Within rev-vdW-DF2, the bond-breaking step that turns adsorbed RuH(PF₃)₄ into adsorbed Ru(PF₃)₄ plus hydrogen adatom on Al/Ru-terminated RuAl(110) (remark: the barrier may be too low, as DFT didn't follow the whole path) is found to have a Ru-H distance in the transition state (breaking bond) of 2.43 Å, a magnitude of the transition state's imaginary frequency (rigid slab) of 284 cm-1, a net Bader charge on the adsorbate in the transition state of -1.25 e and a zero-point correction to the forward barrier of -0.02 eV.